crystal & symmetry & functional & computed E$_{gap}$ [eV] \\
\hline
InBAlN$_3$ & P2$_1$, No. 4 & HSE06 hybrid DFT & 3.60 \\
Hf$_2$ZrPb$_3$O$_9$ & P4/mmm, No. 123 & DFT (PBEsol) & 2.37 \\